First-principles data

| Compound | Case | Theory | Remark | Adsorption-induced vacuum level shift ΔE_vac (relative to the surface without adsorbate) [eV] |
|---|---|---|---|---|
| monoclinic HfO2(-111) hydroxylated to 2.3 bridged and 2.3 terminal OH groups/nm² | reacted ClF3 (split into ClF2 (on Hf) and F (on Hf)), at a coverage of 0.76/nm² | r2SCAN on r2SCAN+rVV10 geometries | other products may be lower | 0.56 |
| amorphous SiO2 with 4.1 OH per nm² | intact adsorbed RuCpEt(CO)2, coverage 0.69 per nm² | r2SCAN on r2SCAN+rVV10 geometries | one small patch, and a learned potential made the glass; the surface is metastable, as it has a lower form | -0.36 |